Calculated properties

Compound; Symmetry; Case; Functional; Result; lab value
K2MnF6; Fm-3m; -; HSE06; computed E_gap 5.8 eV; -
NaCuZrSe₃; Pnma, orthorhombic; -; HSE06; "thermal-conductivity-weighted median phonon mean free path at 300 K from HSE06 BTE calculations 14.3 nm; average lattice thermal conductivity without isotope scattering at 300 K from the Boltzmann transport equation using HSE06 1.31 W/mK; τ_4ph⁻¹/τ_tot⁻¹ for heat-carrying phonons at T = 300 K (HSE06, Boltzmann equation) 17.1 %; HSE06 isotope effect P = κ_pure/κ_nat − 1 on the lattice thermal conductivity at 300 K 0.49 %"; -
Ag₂CdSiO₄; I4̄, tetragonal; -; r2SCAN; total magnetic moment per atom 0.0 μB/atom; -
HgGa₂GeAs₄; I4̄2m, tetragonal; (102)-oriented surface; r²SCAN+rVV10; ionization potential 5.1 eV; -
ordered FeGa₀.₂Al₀.₈; P4/mmm, tetragonal; -; r2SCAN; bulk modulus 141 GPa; -
Cd4SeS3; P-43m; -; a fit to the RPA's screening (on r²SCAN's bands); inverse screening length 1.21 Å⁻¹; -
Ge₂S; Cmcm, orthorhombic; -; optB86b-vdW; atomic volume 23 Å³/atom; -
RhSbS; P213; -; HSE06; computed E_gap 1.5 eV; -
Mg₂In₂S₅; P3̄m1, trigonal; -; rev-vdW-DF2; "density 3.60 g/cm³; E_compound − E_competing phases 27 meV per atom"; -
LiTaO3; Pnma; (010) surface; r2SCAN; surface energy σ 0.7 J/m²; -
Na₂Cu₂HfS₄; C2/m, monoclinic; -; r²SCAN with the gap of HSE06, with independent particles; maximum refractive index over all polarization directions at a wavelength of 1310 nm 2.80; -
VB; Pnma; -; r2SCAN; E_form -0.9 eV/atom; VB (Cmcm): formation enthalpy -138.49 kJ/mol, or -0.71768 eV/atom (298 K)
double perovskite La₂MgSnO₆; -; -; HSE06; atomic volume 13 Å³/atom; -
Ge3N4; P31c; -; an optimally tuned hybrid (PBE-based); "tuned percentage of short-range HF exchange 22.8 %; Wannier function spread (tuning orbital) 1.30 Å²"; -
Nb₂Co₂₁B₆; Fm3̄m, cubic; -; revTPSS; atomic volume 10 Å³/atom; -
Sc₃S₄; I4/mmm, tetragonal; -; r²SCAN, quasi-harmonic to first order; "mean linear thermal expansion coefficient at 300 K from r2SCAN 11.0 ppm/K; r²SCAN mean coefficient of linear thermal expansion (CLTE) between 300 and 1000 K 12.0 ppm/K; thermodynamic Gruneisen parameter γth at T = 300 K from the r2SCAN meta-GGA 1.50; r2SCAN thermal pressure coefficient at 300 K 2.83 MPa/K"; -
InTa2Se4; Imm2; -; r2SCAN; "density 7.55 g/cm³; E_compound − E_competing phases 0 meV per atom; E_coh per atom 4.88 eV/atom; density of states at the Fermi level 0.37 per eV per atom"; -
BiGeTe₃; R3̄, rhombohedral; temperature: 600, bands: hse06, carriers: electrons, doping: 19; strained cells' levels (r²SCAN, without spin-orbit coupling); deformation potential constant E1 for electrons 4.0 eV; -
La2MgMnO6; P21/c; -; r2SCAN; E_form -3.2 eV/atom; -
La2(CN2)3; C2/m; -; Slack's formula on r²SCAN's elastic constants; lattice thermal conductivity estimated with the Slack equation at 300 K 1.7 W/mK; -
LN-type ZnTiO₃; -; -; r²SCAN+U; atomic volume 10 Å³/atom; -
Ba₂Cd(BO₃)₂; C2/m, monoclinic; -; rev-vdW-DF2; atomic volume 14 Å³/atom; -
Ba3ThTe7; Imm2; -; derived from AMSET without the carriers' screening of phonons (r²SCAN's bands fitted to HSE06's, with spin-orbit coupling), and from the phonons' Boltzmann equation (r²SCAN+rVV10); peak dimensionless figure of merit for electron carriers at 300 K with the calculated phonon thermal conductivity κph 0.347; -
BaPtZn₂; Cmcm, orthorhombic; (112)-oriented surface; r2SCAN; surface energy σ 0.7 J/m²; -
Cu2CdGeTeS3; Cm; -; r²SCAN+rVV10; atomic volume 21 Å³/atom; -
Bi8Te3; R-3m; -; r²SCAN+rVV10; "modulus of elasticity in shear 20 GPa; Young's modulus of elasticity 50 GPa"; -
CaAg2GeS4; P-42m; -; perturbation theory (r²SCAN); electronic dielectric constant supplied to AMSET 5.7; -
SrSnI4; C2/m; (40-1) surface; r2SCAN; surface energy σ 0.1 J/m²; -
ZnIn₂GeAs₄; I4̄2m, tetragonal; (103)-oriented surface; r²SCAN+rVV10; surface energy σ 0.8 J/m²; -
NbAu; P4/nmm, tetragonal; (101)-oriented surface; r2SCAN; work function φ 4.2 eV; -
KSnSb; P6₃mc, hexagonal; -; Boltzmann equation in r²SCAN; "fractional contribution of intermode tunnelling to κph at T = 300 K from the phonon Boltzmann equation in r2SCAN 2.73 %; r2SCAN Boltzmann-transport lattice thermal conductivity anisotropy (highest/lowest direction) at 300 K 1.96; lowest directional κL at 300 K (r2SCAN, phonon BTE) 1.36 W/mK; mean fractional phonon linewidth at T = 300 K from r²SCAN Boltzmann transport calculations 2.23 %; average lattice thermal conductivity at 300 K from the Boltzmann transport equation with r2SCAN 2.23 W/mK"; -
CoMnO₃; R3̄, rhombohedral; -; r2SCAN; atomic volume 9 Å³/atom; -